First-principles data

Task: estimate the r2SCAN+rVV10 result for Ca1 H1 I1 Se1 (space group P63mc).
Answer: average volume per atom 29.1 Å3/atom

Task: estimate the r2SCAN result for N1 Pt1 Ta1 V2 (space group P4/mmm).
Answer: magnitude of e²qQ/h at the V site 6.75 MHz, highest-frequency V NQR line 1.40 MHz, nitrogen electric field gradient (Vzz) -0.18 ×10²¹ V/m², N-site field-gradient asymmetry parameter 0.25, magnitude of e²qQ/h at the N site 0.087 MHz and highest-frequency N NQR line 0.071 MHz